Simulation summary

According to r2SCAN+rVV10, HBr-covered 4H-SiC(11-20) (3.7 HBr per nm², starting from the bare surface) (1.07 nm² surface cell) (remark: from a provisional projection) has an ICOHP(H-C), mean for added H bonded to 1 C of -8.00 eV and an ICOBI_avg (H–C) for added H with 1 H–C bonds of 0.87.